Ba2BiSbO6 [Fm-3m], (210) surface by r²SCAN => surface energy 0.90 J/m²
NaSrTiRuO6 [I-4] by r²SCAN => net magnetic moment 0.00 μB per atom
hexagonal FeTe [P63/mmc, hexagonal] by r²SCAN => density 7.28 g/cm³, states at Fermi level 0.675 per eV per atom [experimental value: FeTe (P4/nmm): density 6.8 g/cm³]
TlOsO3 [R-3] by r²SCAN => shear modulus 19 GPa, Young's modulus 47 GPa
monoclinic wolframite-type CuWO4 [P2/c, monoclinic] by r2SCAN+U+rVV10 => bulk modulus 161 GPa [experimental value: CuWO4 (P-1): bulk modulus 139 GPa]
tetragonal Fe5Co3 [P4/mbm, tetragonal] by r²SCAN => net magnetic moment 2.40 μB per atom
Fe5Co3Ni2 [P2/m], (100) surface by r²SCAN => surface energy 2.57 J/m²
TiSiOF6 [R3c] by r2SCAN+rVV10 => volume 14.2 Å³ per atom
Na2HgZrO4 [P2/c] by HSE => formation energy -1.98 eV per atom
orthorhombic Mg2Ga2O5 [Imma, orthorhombic], nonmagnetic calculation by r²SCAN => calculated least direct gap 3.90 eV
monoclinic CaZrSe3 [P21/m, monoclinic] by r²SCAN => calculated band gap 0.00 eV
monoclinic Ca2RuO5 [C2, monoclinic] by r²SCAN (remark: the magnetic order is undecided) => largest atomic moment 0.95 μB, magnetisation 0.00 T, lead of parallel spins over the best other order -1 meV per magnetic atom